First-principles data

Q: What does HSE03+SOC give for intermetallic Mo4CuPt3 (Amm2)?
A: The calculated band gap is 0.00 eV.

Task: estimate the HSE06 result for wurtzite ZnO ([1-100] axis strained uniaxially by +0.5%).
Answer: calculated band gap 2.35 eV
When unstrained ZnO (wurtzite, P63mc) is measured, the band gap is 3.37 eV.